Calculated properties

Calculations on an In atom (bonded to 6 O; 3.86 Å from the defect) at interstitial H (charge -1; as a hydroxyl; nearest metals Zn at 2.3 Å, Ga at 2.5 Å, Zn at 2.6 Å, In at 2.8 Å and Zn at 2.9 Å) in amorphous multicomponent oxide with In, Ga and Zn cations in a mole ratio of 4:2:3 with r2SCAN (remark: not checked against measurements; a learned potential made the glass; it may ionize in a larger cell; metals trap two of the electrons, and in HSE06 such forms are almost never as stable as charge +1; includes a lasting rearrangement of the glass; without the cell's charged background, about 0.2 eV higher per unit of positive charge; with the core hole its sign may differ) yield an In 1s binding energy shift in the initial-state approximation, relative to the In mean in the pristine film of 0.00 eV and an initial-state contribution to the In 1s binding energy shift, referenced to the same atom with no defect present of -0.14 eV.

With LAK + a wind-force scattering model, we obtain for the exchange of a solute Mo atom with a neighboring Al vacancy in cubic aluminum (Fm-3m, No. 225) (jump distance 2.83 Å, fractional displacement (0, 0.5, 0.5)) (remark: the same calculation in r2SCAN missed its lab check) a wind effective valence times resistivity, K, with the current parallel to the atomic jump (negative sign for a wind force along the electron flow) of -1540 micro-ohm cm.

With r2SCAN, we obtain for a freestanding (110) thin film (t = 0.67 nm) of cubic molybdenum (Im-3m, No. 229) (thickness: 3 atomic layers, adsorbate: Cl (ordered, top side only), coverage: 7.1 atoms/nm²) a z(Cl) − z(highest film atom) of 1.85 Å and a shortest Cl–Mo adsorbate–substrate distance of 2.46 Å.

With LAK on r²SCAN geometries, we obtain for an In atom (bonded to 6 O; to 7 O without the defect; 2.65 Å from the defect) at interstitial H (charge -1; as a hydroxyl; nearest metals Ga at 2.4 Å, In at 2.6 Å, In at 2.6 Å, Ga at 2.8 Å and In at 2.9 Å) in amorphous In-Ga-O with In:Ga = 2:1 (remark: such values missed their lab check, which had only other elements; a learned potential made the glass; metals trap two of the electrons, and in HSE06 such forms are almost never as stable as charge +1) a C_Q(¹¹⁵In) of 218 MHz.

Calculations on interstitial H in non-crystalline Ga2O3 (charge state -1, H forms a hydroxyl on an O with two Ga neighbours (1.85, 2.10 Å), nearest other O 1.8 Å from H) with r2SCAN (remark: a learned potential made the glass; this method's wavenumbers just missed their lab check) yield a ν_O-H (harmonic) of 3439 cm⁻¹, a d(O–H) of 0.978 Å and a H Bader charge of 0.61 e.

Calculations on a short-circuited capacitor of tetragonal P4mm BaTiO3(001) with Ni-terminated NiAl(001) electrodes (thickness 17 cation planes, terminated by BaO, NiAl in the CsCl structure strained to match the ferroelectric, abrupt junctions, single-domain state, plane 1 at the interface that P points away from) with r²SCAN+rVV10 (remark: not checked against measurements) yield a mean QTAIM charge of the cations in cation plane 13 of 1.56 e, a mean QTAIM charge of the cations in cation plane 14 of 2.29 e, a mean QTAIM charge of the cations in cation plane 15 of 1.56 e, a mean QTAIM charge of the cations in cation plane 16 of 2.27 e and a mean QTAIM charge of the cations in cation plane 17 of 1.50 e.

With ωB97M-V//ωB97X-D3(BJ), we obtain for the electron-induced heterolysis MgBr(NH2) → MgBr⁺ + NH2⁻ in the gas phase (remark: not checked against measurements) a thermodynamic threshold energy at 0 K of 10.45 eV.

Calculations on a neutral B atom on Ge's site in clean germanium (001) surface with a 2×1 reconstruction (1.28 nm² surface cell) with r²SCAN+rVV10 (remark: includes a rearrangement of the surface) yield an average boron–host bond length (boron in the second atomic layer) of 2.13 Å.

With ωB97M(2)//PBE0-D3(BJ), we obtain for gaseous TiCl4 (10 Pa mixed with 100 Pa of N2) (remark: not checked against measurements) an equilibrium monomer fraction at 100 °C (log10, fraction of formula units) of 0.0, an equilibrium monomer fraction at 200 °C (log10, fraction of formula units) of 0.0, an equilibrium monomer fraction at 300 °C (log10, fraction of formula units) of 0.0 and an equilibrium monomer fraction at 400 °C (log10, fraction of formula units) of 0.0.

With ωB97X-D3(BJ), we obtain for the transition state of the gas-phase reaction Hf(CH3O)3Cp + C6H5OH → Hf(OC6H5)(CH3O)3 + CpH (singlet path; second reactant: a molecular model of a phenolic hydroxyl; surface modeled: an oxidised carbon mask, or a resist) an imag. freq. (abs. value) of 1059 cm⁻¹ and a Hirshfeld fragment charge (first reactant) of 0.05 e.

Calculations on the Si–N bond-breaking reaction between H3PO4 and Si(NH2)2(OH)-NHSiH3 (silicon nitride in the cluster approximation) under aqueous conditions (3 extra explicit H2O, [etchant] = 1 M, associative pathway) with LC-ωPBE-D3(BJ)/SMD//B3LYP-D4 (remark: this method missed its lab check) yield a product-complex free energy at 25 °C, referenced to the free reactants of -93.8 kJ mol⁻¹.

Calculations on an N atom (bonded to 1 N at 1.34 Å and 3 Ti at 1.94 to 2.01 Å; 2.6 Å from the defect's centre; 0.3 Å into the electrode from the electrode's outer plane) at interstitial F (2.3 Å into the electrode from the electrode's outer plane) in a stack of amorphous HfO2 between TiN(001) electrodes with 5.2 more O per nm² with PBEsol ΔSCF on r²SCAN geometries (remark: atoms' shifts narrowly missed their lab check; one small model of the interface; the stack has a lower, rebuilt form; includes a wider rearrangement of the stack; atoms move off their sites; a lower structure may be missing) yield a N 1s XPS peak position in binding energy (E_F = 0, calibrated to one measured peak) of 397.60 eV, a N 1s BE shift vs. the mean BE inside the defect-free electrode of 0.10 eV, a N 1s initial-state shift with respect to the average binding energy in the electrode interior of the defect-free stack of -0.12 eV and a final-state contribution to the N 1s core-level shift relative to the mean line inside the electrode without the defect of 0.22 eV.

With rev-vdW-DF2, we obtain for SiCl2 adsorbed on Ni(111) a ΔE_ZPE,ads of 0.04 eV, a sum of net atomic Bader charges over the adsorbate of 0.21 e, an adsorbate-induced work function change, one adsorbate per 0.85 nm² of 0.05 eV and a maximum harmonic vibrational wavenumber of the adsorbate of 554 cm⁻¹.

With PBEsol (partly with r²SCAN force constants) + T-matrix and Boltzmann transport, we obtain for As-site C in aluminum arsenide (-1 charge state, 1 × 10²⁰ defects per cm³, at 300 K within the relaxation time approximation, excluding scattering by free carriers) (remark: the same calculation in r2SCAN missed its lab check on dopants that give free carriers; the defect's scattering is probably a little low) a cut-off frequency below which phonon modes account for 50% of the lattice heat conduction of 1.5 THz and a phonon MFP Λ at κ_cum/κ_L = 50% of 450 nm.

Calculations on the aqueous oxidation of the Si-Si bond of Si(OH)3-SiH2BH3⁻ (a cluster model of boron-doped silicon) by H2O2 (3 extra explicit H2O, [etchant] = 1 M, multistep oxidation pathway) with r²SCAN-D4/SMD//B3LYP-D4 (remark: this method missed its lab check) yield a G_rel of the reactant complex (RC) at 25 °C, with the infinitely separated reactants set to zero of 10.8 kJ mol⁻¹, a G_rel of the 1st TS (Si–O formation with 2-fold H transfer, 25 °C, separated reactants as reference) of 74.3 kJ mol⁻¹, a Gibbs energy of the addition intermediate at 25 °C measured from the isolated reactants of 76.2 kJ mol⁻¹, a ΔG(TS2) vs. separated reactants (Si–O forming, Si–Si and O–O breaking, 2 H transfers, 25 °C) of 71.9 kJ mol⁻¹ and a product-complex free energy at 25 °C, referenced to the free reactants of -529.2 kJ mol⁻¹.

With HSE06 on r²SCAN geometries, we obtain for an O atom (bonded to 1 In and 2 Zn; 3.29 Å from the defect) at an O vacancy (charge +2; the missing O was bonded to 2 Ga and 1 Zn; nearest metals Zn at 2.1 Å, Ga at 2.7 Å, Ga at 2.9 Å, Ga at 3.3 Å and Ga at 3.3 Å) in amorphous multicomponent oxide with In, Ga and Zn cations in a mole ratio of 1:2:1 (remark: such values missed their lab check; a learned potential made the glass; includes a lasting rearrangement of the glass) a ¹⁷O C_Q of 4.96 MHz.